Calculated properties

r2SCAN with HSE06 band edges predicts that a Hf-for-Si substitution in alpha-Si3N4 (6c site, 4 N neighbors, mean distance 1.74 Å, chemical potentials giving the lowest formation energy: Δμ(Hf) = -2.99 eV, Δμ(Si) = -1.6 eV (elemental references)) (remark: not converged with the cell's size; an unsure finite-size correction; not checked against measurements) has a formation energy with Fermi level at valence band top (charge -3) of 18.28 eV and a formation energy with Fermi level at valence band top (charge -4) of 24.11 eV.